Simulation summary

[HSE06 hybrid DFT] Al1 N1, germanium-on-aluminum substitution complexed with a magnesium-on-aluminum substitution (Ge_{Al}–Mg_{Al}), charge -1, spin 1/2, about C1 symmetry, nucleus: N with 3 Al at 1.87 to 1.89 Å and 1 Ge at 1.99 Å, 1.99 Å from the atom with the most spin (remark: this charge is never the stable one): principal ¹⁴N hyperfine value (smallest in size) = 71.0 MHz, principal ¹⁴N hyperfine value (middle in size) = 71.2 MHz, principal ¹⁴N hyperfine value (largest in size) = 90.1 MHz, core-polarization part of the isotropic ¹⁴N hyperfine coupling = -5.12 MHz
[HSE06 hybrid DFT] Ga1 N1, boron-on-gallium substitution complexed with a phosphorus-on-nitrogen substitution (B_{Ga}–P_{N}), charge +1, spin 1/2, about Cs symmetry, nucleus: N with 1 B at 1.58 Å and 3 Ga at 2.00 to 2.09 Å, 2.87 Å from the atom with the most spin (remark: this charge is never the stable one): principal ¹⁴N hyperfine value (smallest in size) = 4.50 MHz, principal ¹⁴N hyperfine value (middle in size) = 4.74 MHz, principal ¹⁴N hyperfine value (largest in size) = 20.2 MHz, core-polarization part of the isotropic ¹⁴N hyperfine coupling = -5.20 MHz
[HSE06 hybrid DFT] h-BN, aluminum-on-boron substitution (Al_{B}), at the measured lattice, charge -1, spin 1/2, about Cs symmetry, nucleus: N with 3 B at 1.44 to 1.50 Å, 1.5 Å from the atom with the most spin (remark: this charge is never the stable one): principal ¹⁴N hyperfine value (smallest in size) = 21.5 MHz, principal ¹⁴N hyperfine value (middle in size) = 21.9 MHz, principal ¹⁴N hyperfine value (largest in size) = 33.8 MHz, core-polarization part of the isotropic ¹⁴N hyperfine coupling = -3.19 MHz